Simulation summary

formula; symmetry; system; theory; remark; result
Hf0.25Zr0.75O2 in the antipolar orthorhombic Pbca structure with a non-compensated O vacancy content of 3.12% (per O site); -; fully relaxed Zr24Hf8O62 supercell, one special quasi-random structure; r2SCAN+rVV10; not checked against measurements; total energy difference with respect to the polar Pca2_1 polymorph -17.6 meV per formula unit
gas-phase dissociative electron attachment e⁻ + SiCpH3 → SiCpH2 + H⁻; -; -; CCSD(T)//ωB97X-D3(BJ); not checked against measurements; thermochemical reaction threshold ΔE(0 K) 3.18 eV
ZrCl4(s); -; chain polymer in P2/c, Z(primitive) = 2; rev-vdW-DF2; "this method missed its lab check on differences between like compounds; melting and decomposition are ignored; this functional's sublimation energies depend on the pseudopotentials"; "decadic logarithm of the saturation pressure p_sat in Pa at 25 °C -2.1; decadic logarithm of the saturation pressure p_sat in Pa at 75 °C 0.3; decadic logarithm of the saturation pressure p_sat in Pa at 125 °C 2.1; decadic logarithm of the saturation pressure p_sat in Pa at 175 °C 3.5; temperature for a sublimation pressure of 1 Torr 398 K"
the aqueous cleavage of the Ge-Ge bond of GeH2(GeH3)-GeH3 (a cluster model of germanium) by F⁻ with NH4⁺; -; 3 further explicit waters, etchant at 1 mol/L, its parts already together, direct path with no adduct; PBE0-D3(BJ)/SMD//B3LYP-D4; "this method missed its lab check; ωB97M-V's barriers for Ge and SiGe are far above those from measured etch rates"; "effective activation Gibbs energy at 25 °C (maximum rise above the lowest preceding minimum, reactants included) 157.8 kJ mol⁻¹; log10(k_Eyring/s⁻¹) per bond at 25 °C with 1 mol/L pre-associated etchant -14.8"
Mo3Al; Pm-3n; Mo vacancy; LAK + defect scattering theory; not checked against measurements; specific residual resistivity (dilute limit) 47.1 μΩ cm per at.%
Si; Fd-3m; sheared along [11-2] on (111), cell otherwise free to relax; HSE06 on r2SCAN geometries; "the same calculation in r2SCAN missed its lab check; a rough estimate, from a coarse k-mesh"; τ_ideal (est. at r2SCAN γ_peak) 9.26 GPa
gas-phase dissociative electron attachment e⁻ + Ni(CNMe) → Ni⁻ + CNMe; -; CNMe: methyl isocyanide; r2SCAN-D4//ωB97X-D3(BJ); "not checked against measurements; the double hybrid and the other functionals disagree"; thermochemical reaction threshold ΔE(0 K) 0.95 eV
Br substituting for Se in free-standing monolayer InSe; -; -; rev-vdW-DF2; "a shallow level, mostly set by the cell's size; depends on the cell's size; such values missed their lab check"; "(+/0) charge transition level above the VBM 1.10 eV; (+/0) charge transition level below the CBM 0.37 eV; (+1/0) transition level referenced to vacuum -5.06 eV"
adsorbed CH3CH(CH3)N on Al/Ni-terminated NiAl(110); -; -; rev-vdW-DF2; this method missed its lab check; ΔE_form with CH4, NH3 and H2 gases as the energy reference 1.47 eV
gaseous TaCl2(NEtMe); -; name: dichloro(ethylmethylamido)tantalum; ωB97M-V//ωB97X-D3(BJ); "not checked against measurements; a ground state's spin is unsure; spin-contaminated"; adiabatic IE 6.52 eV
cyclo[CH(O)CHCHCHCHCHCHCH]_ad + O_ad → cyclo[C(O)CHCHCHCHCHCHCH]_ad + OH_ad on the (111) surface of Cu; -; -; rev-vdW-DF2; not checked against measurements; energy of reaction with all species adsorbed separately -1.11 eV
hydrogenated amorphous silicon carbonitride (SiCN:H) with 39% H (modelled as Si36N22C28H54); -; reaction Si-C + H2 → Si-H + H-C of one molecule with one Si-C bond, at one 1.92 Å bond picked for a low transition state, with the attacked Si bonded to 2 N and 2 C, and the leaving C to 1 H and 3 Si at angles of 93°, 102° and 146° to the bond; rev-vdW-DF2 on r2SCAN+rVV10 geometries; "not checked against measurements; the glass is a bond-switching model"; relative energy ΔE of the reactant complex (free gas + empty glass = 0) -0.13 eV